Computed values

Formula & Symmetry & Case & Theory & Remark & Result \\
\hline
Ti$_4$CN$_3$ & Pm$\bar{3}$m & - & anisotropic Eliashberg theory in r²SCAN & - & anisotropic Eliashberg T$_c$ (r2SCAN, with any spin-orbit correction) 6.2 K \\
ordered SbTe$_{0.5}$S$_{2.5}$ & Cmcm & - & HSE06+D3 & - & magnetic moment per atom 0.00 μB/atom \\
La2Pt3P & R-3m & - & DFT-r2SCAN & - & shear modulus G 50 GPa; elastic modulus (E) 134 GPa \\
Cu2ZnGeSe2S2 & Pmn21 & gap: HSE06, wavelength: 589, thickness: 500 & r²SCAN with independent particles and HSE06's gap, at long wavelengths & - & static refractive index in the independent-particle approximation 2.725; static birefringence Δn (IPA) 0.047 \\
ordered Cd$_{0.25}$Zn$_{0.75}$Se & P$\bar{4}$3m & (110) slab & DFT-r2SCAN & - & E$_{surf}$ 0.39 J/m2 \\
MgGa2GeN4 & Pmn21 & - & G0W0 with the Wannier-Mott model (from r²SCAN) & with the binding by the Wannier-Mott model & calculated E$_g$^opt (G0W0+BSE) 3.91 eV \\
Ca-Ru-Ga compound Ca$_2$Ru$_5$Ga$_9$ & I4/mmm & - & DFT-r2SCAN & - & mean atomic volume 15.8 A^3/atom \\
Gd3CuO6 & P-1 & temperature: 300 & r²SCAN+U & without scattering by spins & largest principal value of the r2SCAN+U BTE lattice thermal conductivity tensor at 300 K 4.02 W/(m K); directionally averaged isotopically pure lattice thermal conductivity κ$_{lat}$ at 300 K from the Boltzmann transport equation with r²SCAN+U 3.65 W/(m K); BTE-calculated LTC along the a axis at 300 K using r2SCAN+U 3.95 W/(m K); lattice contribution to the thermal conductivity along b at 300 K (Peierls–Boltzmann equation, r2SCAN with a Hubbard U correction) 3.92 W/(m K); c-axis lattice thermal conductivity at 300 K from the Boltzmann transport equation with r2SCAN+U 3.12 W/(m K) \\
MoSb14O24 & P1 & - & DFT-HSE06 & - & calculated band-gap energy 4.17 eV \\
SrTa$_2$Sb$_2$O$_9$ & I4/mmm & (105) slab & DFT-r2SCAN & - & E$_{surf}$ 0.54 J/m2 \\
scandium oxide (ScO) & Pmmn & - & DFT-r2SCAN & - & K$_0$ 135 GPa \\
HgCrTeO6 & P312 & temperature: 300 & Boltzmann equation in the hybrid HSE06 & without scattering by spins & HSE06 lattice thermal conductivity κ$_{lat}$ at 300 K, averaged over x, y and z 5.29 W/(m K); smallest principal value of the HSE06 BTE lattice thermal conductivity tensor at 300 K 2.69 W/(m K); HSE06 Boltzmann-transport lattice thermal conductivity anisotropy (highest/lowest direction) at 300 K 2.94 \\
4H-SrMnO$_3$ & - & - & r²SCAN+U & - & density 5.42 g/cm3; energy relative to the most stable decomposition products -30 meV/atom \\
Sr$_3$GeBr$_2$ & C2/m & - & DFT-HSE06 & - & calculated direct gap E$_g$^dir 0.94 eV; density 3.91 g/cm3; energy relative to the most stable decomposition products 13 meV/atom \\
hafnium selenide (HfSe$_5$) & Cmcm & - & vdW-DF3-opt2 & - & heat of formation -0.67 eV per atom \\
Ir-Cu-Al compound IrCuAl$_2$ & Fm$\bar{3}$m & - & DFT-r2SCAN & - & shear modulus G 58 GPa; elastic modulus (E) 159 GPa \\